DFT results

Hf10In3Sb3 [P-62m] | r2SCAN+SOC | DOS within ~0.4 eV of E_F: 0.589 states/eV per atom
Ag7Al3 [Pm, no. 6], Au-for-Ag substitution (AuAg) (site 3 of 7), 1 out of 28 | DFT-LDA (remark: doubtful) | DOS within ~0.4 eV of E_F: 0.252 states/eV per atom
Au5Al2 [P-1, no. 2], Zn-for-Al substitution (ZnAl), 1 out of 8 | r2SCAN meta-GGA | DOS within ~0.4 eV of E_F: 0.274 states/eV per atom
HfNi3Zn2 [P-3m1] | DFT-LDA | DOS within ~0.4 eV of E_F: 0.591 states/eV per atom
InGa4As2Sb3 [R3m, no. 160] | r2SCAN meta-GGA | DOS within ~0.4 eV of E_F: 0.034 states/eV per atom
YB6 [Pm-3m], Ga substituting for B, 1 in 24 | DFT (PBEsol) | DOS within ~0.4 eV of E_F: 0.128 states/eV per atom
Ru2Co7Cu7 [P3m1, no. 156] | TASK | DOS within ~0.4 eV of E_F: 0.645 states/eV per atom | spin polarization near the Fermi level: -42.82 % | largest atomic spin magnetic moment: 1.987 μB
BaSbAs2 [C2/m, no. 12], Bi-for-Sb substitution (BiSb), 1 out of 8 | r2SCAN+SOC | DOS within ~0.4 eV of E_F: 0.102 states/eV per atom
Pd9NiIn2 [P4/mmm], Fe substituting for Pd (site 3 of 4), 1 in 18 | DFT (PBEsol) | DOS within ~0.4 eV of E_F: 1.066 states/eV per atom | largest atomic spin magnetic moment: 3.087 μB
Ag6InSb [P4/mmm] | rMS-RPBEl | DOS within ~0.4 eV of E_F: 0.273 states/eV per atom
Ba5Bi2P [P-1, no. 2], Sb-for-Bi substitution (SbBi), 1 out of 8 | r2SCAN meta-GGA | DOS within ~0.4 eV of E_F: 0.565 states/eV per atom
ScRuGa [P-62m, no. 189], neutral Ga-site vacancy (VGa) (next to 3 Ru and 6 Sc), 27 atoms per supercell | HSE06 hybrid DFT | DOS within ~0.4 eV of E_F: 0.352 states/eV per atom
A15 Nb3Te, Sc-for-Nb substitution (ScNb), 1 out of 24 | r2SCAN-L | DOS within ~0.4 eV of E_F: 0.525 states/eV per atom
Ru7Ni3 [P-6m2, no. 187] | MS-PBEl | DOS within ~0.4 eV of E_F: 1.040 states/eV per atom | spin polarization near the Fermi level: -19.93 % | largest atomic spin magnetic moment: 0.716 μB
TaMo3Se7Te [Cm, no. 8], neutral Se-site vacancy (VSe) (site 3 of 7), 24 atoms per supercell | r2SCAN+rVV10 | DOS within ~0.4 eV of E_F: 0.232 states/eV per atom
Sc2S [P6_3mc, no. 186], neutral Sc-site vacancy (VSc) (site 1 of 2), 24 atoms per supercell | r2SCAN meta-GGA | DOS within ~0.4 eV of E_F: 0.851 states/eV per atom